HSE06 gives orthorhombic ZnSiN2 in Pna21 a computed minimum direct band gap of 5.16 eV, a crystallographic density D_x of 4.90 g/cm^3 and a ΔE vs. competing phases of -184 meV atom⁻¹.
r2SCAN+rVV10 gives LiNi₄Zn₄GaGe₂ in Imma a bulk elastic modulus of 128 GPa.
r2SCAN predicts that FeSn₂₂SbO₄₈ in Cmm2 (remark: the magnetic order is undecided) has a maximum atomic magnetic moment μ_max of 3.98 μ_B, a saturation magnetisation μ_0M_s of 0.07 T and an E(lowest non-FM order) − E(FM) of 0.0 meV per magnetic atom.
a calculation of effective masses (r2SCAN on HSE06's structure, without spin-orbit coupling) predicts that BeGaSiN₃ in P2₁ has an energy of the lowest opposite-spin conduction state above the conduction band minimum of 0.00 eV, an energy separation to the next conduction band at the CBM of 1.28 eV, a closest approach in energy of the top valence band to the next lower band around the VBM of 0.14 eV, a minimum eigenvalue of the hole effective-mass tensor of 0.58 m_e, an energy separation between the VBM and the opposite-spin valence band edge of 0.00 eV and an energy separation to the next band at the valence band maximum of 0.22 eV.
the study of adsorption in BEEF-vdW (on RPBE's structures) predicts that the (001) surface of Ta2Ni3Pd3 in P21/m (slab: large) has a BEEF-vdW error estimate for E_ads(C) of 0.30 eV, a BEEF-vdW error estimate for E_ads(O) of 0.16 eV and a BEEF-vdW ensemble standard deviation of E_ads(C) − E_ads(O) of 0.37 eV.
r2SCAN gives Na₅VWS₈ in P4̄ an average volume per atom of 23.9 A^3/atom.
r2SCAN gives disodium dimolybdate in C2/m an average volume per atom of 15.7 A^3/atom.
HSE06 predicts that ZnBe₂Se₃ in Imm2 has a computed minimum direct band gap of 3.58 eV.
G0W0 with spin-orbit coupling predicts that MgZn₂S₃ in Cmc2₁ has a computed energy gap of 4.32 eV.
HSE06 predicts that K₂H₆C₃(HCO₃)₂ in C2/c has a computed energy gap of 6.91 eV.
r2SCAN+rVV10 gives Ba₆PtBi₂ in Immm a net magnetic moment μ of 0.00 μB/atom.
r2SCAN gives a (001)-oriented surface of ScTa₄C₄ in I4/m an E_vac − E_F of 3.55 eV.
r2SCAN predicts that a (110)-oriented surface of RhPt₅Ge₂ in P2₁/m has a r²SCAN adsorption energy of H₂O of -0.56 eV, a r²SCAN adsorption energy of NH₃ of -1.10 eV and a r²SCAN relative adsorption energy ΔΔE_ads(H₂O − NH₃) of 0.53 eV.
r2SCAN gives Cs₆K₂BaTi₂O₉ in P1̄ a computed energy gap of 2.22 eV.
r2SCAN gives a (121)-oriented surface of olivine-type LiInSiO₄ an E_surf of 1.27 J m⁻².
HSE06 predicts that lithium fluoride in Pnma has a computed energy gap of 9.74 eV. When LiF (NaCl structure, Fm-3m) is measured, the band gap is 13.6 eV.
r2SCAN predicts that Mn₂TaAl in Fm3̄m has a ΔE_f of -0.22 eV atom⁻¹.
r2SCAN+rVV10 predicts that Ag2CdSnS4 in Pm has a net magnetic moment μ of 0.00 μB/atom.
r2SCAN predicts that a (011)-oriented surface of dicopper trioxide in Fdd2 (remark: may be polar) has an E_surf of 0.92 J m⁻².
r2SCAN predicts that a (110)-oriented surface of LuHf₂Pt₃SnGeBi in C222₁ has an E_surf of 1.57 J m⁻².
HSE06 gives Ti2Ru4SnGe in P4/mmm a computed minimum direct band gap of 0.74 eV and a computed electronic band gap E_g with SOC included of 0.71 eV.
HSE06 gives cadmium chloride hydroxide in P6₃mc a computed minimum direct band gap of 4.06 eV and a computed electronic band gap E_g with SOC included of 4.04 eV.
HSE06 gives CoScTe in F4̄3m a computed minimum direct band gap of 1.71 eV and a computed electronic band gap E_g with SOC included of 1.25 eV.
r2SCAN gives tantalum monoboride in I4₁/amd a ΔE_f of -0.86 eV atom⁻¹.
RPBE gives a (0001)-oriented surface of Sc₂Co₃Si in P6₃/mmc a RPBE ΔE_ads(*N) of -1.53 eV.
r2SCAN gives V5Mn4Fe in R-3m a shear modulus of 83 GPa and a Young's modulus E of 191 GPa.
r2SCAN gives Cd₅OS₄ in I4̄m2 a crystallographic density D_x of 5.07 g/cm^3, a ΔE vs. competing phases of 48 meV atom⁻¹ and a cohesive energy E_c of 2.85 eV atom⁻¹.
r2SCAN+U+rVV10 predicts that MnHPO₃·H₂O in Cc has a bulk elastic modulus of 28 GPa.
r2SCAN predicts that a (202̄1)-oriented surface of TaRu₇ in P6̄m2 has an E_surf of 2.96 J m⁻².
r2SCAN gives LiPtSb₂ in P3̄m1 an average volume per atom of 21.5 A^3/atom.
r2SCAN+rVV10 gives Cu11Mg2BeInSn5Te20 in P1 a crystallographic density D_x of 5.84 g/cm^3, a ΔE vs. competing phases of 23 meV atom⁻¹ and a cohesive energy E_c of 3.34 eV atom⁻¹.
HSE06 gives Zn11InTe8Se4 in P1 a computed energy gap of 0.75 eV.